Ta$_2$Fe$_3$Ni$_4$ (C2/m, No. 12) / SevenNet-l3i5 (machine-learned potential) / volume: 12.4 Å^3/atom